Simulation summary

Calculations on a silver-for-indium substitution in bixbyite In2O3 (ground-state structure at each charge state q) with r²SCAN (remark: not checked against measurements) yield a relaxation volume for q = +1, EF at the VBM of -1.5 Å3 and a relaxation volume (charge state +1, electron reservoir at the CBM) of 3.9 Å3.

With RPBE//rev-vdW-DF2, we obtain for the reaction Ti(CH3CH(CH3)O)4* → Ti(CH3CH(CH3)O)3(CH3C(CH3)O)* + H* on Si-terminated C54-TiSi2(111) precovered with 7.7 Cl per nm² (1.82 nm² cell) (remark: the surface itself rearranges; the layer rearranges into a higher form than its reference, and a lower one may exist; may include a further rebuilding of the surface; any barrier to entering the layer is left out) an energy of the activated complex relative to the reactant in the gas phase of 3.36 eV.

With r2SCAN-D4/SMD//B3LYP-D4, we obtain for the aqueous cleavage of the Ge-O bond of Ge(GeH3)3-OGeH3 (a cluster model of germanium's native oxide) by HF2⁻ (3 further explicit waters, etchant at 1 mol/L, associative path) (remark: this method missed its lab check) a largest free energy barrier at 25 °C measured from the reactants or any preceding minimum of 65.4 kJ/mol and a log10 of the Eyring rate constant per bond (s⁻¹) at 25 °C and 1 M etchant of 1.3.

Calculations on a single Rh interstitial in amorphous SiOₓ, x = 1.75 (q = -1 e, Fermi level in mid-gap, arithmetic mean over the global-minimum sites of the cells) with PBEsol on r2SCAN geometries (remark: not checked against measurements; the glass is a bond-switching model) yield a solution energy relative to bulk Rh of 2.64 eV and a solution energy relative to a free rhodium atom of -4.04 eV.

Calculations on the reaction ZrBr4(g) + 4 SiH2I2(g) → ZrSi2(s) + 2 SiBr2(g) + 4 H2(g) + 8 I(g) with r2SCAN+rVV10//rev-vdW-DF2 (remark: this method missed its lab check, putting depositions too far uphill) yield an electronic contribution to the reaction energy of 17.96 eV, a ΔG_rxn (200 °C, each gas at 1 bar) of 13.31 eV, a ΔG_rxn (300 °C, each gas at 1 bar) of 12.37 eV and a ΔG_rxn (400 °C, each gas at 1 bar) of 11.43 eV.

Calculations on Ta on Zr's site next to interstitial H in monoclinic ZrO2 (P21/c) (charge -1, spin 1/2, about C1 symmetry, nucleus: Ta with 1 H at 1.81 Å and 7 O at 2.07 to 2.32 Å, part of the defect and with the most spin) with r2SCAN on HSE06 geometries (remark: transition-metal guests' couplings missed their lab check; the orbital term is left out, and may be large; the isotropic part lacks core polarization; in a test radical the isotropic part was over 25% off the all-electron value) yield a ¹⁸¹Ta anisotropic hyperfine parameter b (A∥ = a + 2b) of -52.6 MHz.

Calculations on the surface reaction RhF6(ads) + B(ads) → RhF5(ads) + BF(ads) on Rh(111) bearing 23.8 preadsorbed B per nm² (lateral cell area: 1.01 nm²) with rev-vdW-DF2 (remark: this method missed its lab check on clean surfaces' barriers; the surface itself rearranges; the layer rearranges into a lower form than its reference; an adsorbed state may be short-lived; the layer has a lower arrangement that the search missed; the barrier may be too high, as the path starts above the reactants' lowest state; only an estimate, as no saddle converged; further bonds break past the saddle) yield an activation barrier with respect to the separately adsorbed reactants of 1.89 eV.

Calculations on a (001) superlattice of perovskite SrTiO3 and SrZrO3 (1 and 3 cation planes in turn, stress-free, space group Pc, pseudocubic axes a ≤ b) with DFT-LDA (remark: not checked against measurements) yield a length of lattice vector a of 4.020 Å, a b-axis lattice constant of 4.020 Å, a unit-cell dimension c of 4.000 Å, a unit-cell volume per formula unit (V/Z) of 64.64 Å3, an average cation–anion–cation bond angle between linked octahedra of 157.2 ° and a max(abs(α − 90°), abs(β − 90°), abs(γ − 90°)) of 0.1 °.

Calculations on the band of the O-H stretch of weakly hydrogen-bonded OH bonded to two Al (mixed with the O-H stretch of hydrogen-bonded OH bonded to two Al; one mode per cell) at the reacting site after the step O-H* + SiH2Cl2 → O-SiH2Cl* + HCl on (0001)-oriented α-Al2O3 with a hydroxylated surface (15.3 bridging OH sites/nm²) (A_cell = 1.4 nm²) with rev-vdW-DF2 (remark: the product may have lower forms) yield a mean bond length ⟨r⟩ of the stretching bonds of 0.972 Å.

Calculations on the second intermediate in the aqueous oxidation of the Ge-Ge bond of GeH(OH)2-GeH3 (a cluster model of germanium) by H2O2 with HF (3 further explicit waters, etchant at 1 mol/L, its parts already together, multistep oxidation; at this point: adduct) with ωB97M-V/SMD//B3LYP-D4 yield a Ge-Ge WBO (bond to leaving group) of 0.86, an IAO net charge q(Ge) of the central atom of 1.08 e, an IAO charge q(Ge) of the leaving atom of 0.20 e and a Wiberg bond order (WBO) of the new germanium–fluorine bond of 0.41.

With r2SCAN ΔSCF, we obtain for the titanium interstitial in wurtzite GaN (charge +4, atom: N with 1 Ti at 1.82 Å and 3 Ga at 2.03 to 2.07 Å, 1.8 Å from the defect) (remark: such values missed their lab check) a N 1s core-level binding energy shift from the defect-free crystal of 2.06 eV, an initial-state contribution to the N 1s core-level shift relative to the perfect crystal of 2.37 eV and a screening contribution to the N 1s binding-energy shift with respect to the pristine crystal of -0.31 eV.

Calculations on the reaction Zn-O + H2 → Zn-H + H-O of one molecule with one Zn-O bond in amorphous phase of Zn2SiO4 (one typical site with d(Zn–O) = 1.94 Å, CN(attacked Zn) = 4 O, CN(leaving O) = 1 Si + 2 Zn, angles at O = 101° and 134° to this bond) with rev-vdW-DF2 on r2SCAN+rVV10 geometries (remark: barely checked against measurements; a learned potential made the glass; other bonds change too; probably about 0.2 eV too low, to judge by coupled cluster on molecules; the search is unsure in glasses with a metal; reducing the cations instead may be far more favourable) yield a reaction barrier measured from the free molecule and the empty glass of 1.95 eV and an E_act with respect to the molecule's most favorable state next to the bond of 1.40 eV.

Calculations on an indium antisite on the phosphorus site in ZB InP (charge +2, spin 1, about C3v symmetry, nucleus: P with 4 In at 2.54 to 2.59 Å, 3.99 Å from the atom with the most spin, mean of 3 alike) with PBEsol on HSE06 geometries (remark: the ground state is unsure) yield a site spin magnetisation (Voronoi-cell integration) of 0.045 electrons.

With r2SCAN+rVV10, we obtain for polar orthorhombic (Pca21) Hf0.5Zr0.5O2 with Ba on 6.25% of the cation sites and Ta on 12.5% of the cation sites (stress-free, one quasi-random Hf13Zr13Ta4Ba2O64 cell, lowest unconstrained path found for polarization reversal in 32 formula units) (remark: the saddle is unconfirmed) a volume per cation site (TS) of 34.85 Å3 and a calculated bandgap energy (at the transition state) of 4.07 eV.

Calculations on interstitial H in amorphous In-W-O with an In/W atomic ratio of 5/1 (n = 18 electron-trap sites, EF = E_CBM) with HISS (remark: a learned potential made the glass; not checked against measurements; single trapped electrons weren't searched, and may be lower in hybrids) yield a fraction of sites with thermodynamically stable charge state +1 of 56 % and a fraction of sites with thermodynamically stable charge state -1 of 44 %.

With rev-vdW-DF2, we obtain for an interstitial P atom beneath the W(100) surface (energetically most favourable site 2.15–4.3 Å into the slab, at 1.2 P atoms per square nanometre) (remark: metastable, as a structure with a displaced host atom lies over 1 eV lower) a P z-coordinate relative to the top atoms of the clean slab (positive towards vacuum) of -4.35 Å, a nearest P–W separation of 2.18 Å and a Bader effective charge of P of -1.02 e.